Simulation summary

Within PBEsol, SnSi₃C₂Ge₂ (Fmm2) (remark: without LO-TO splitting) is found to have a highest phonon wavenumber at q = 0 (without LO–TO splitting) of 761 cm-1.

CaPb₂ intermetallic (Pnma) was studied in HSE06, where its calculated Eg equals 0.00 eV.